DFT-HSE06 predicts that Zn4TaPN6 (Cm) (constrained to the Zn4AsPN6 lattice) (remark: without LO-TO splitting) has a highest Γ-point phonon frequency of 972 cm-1.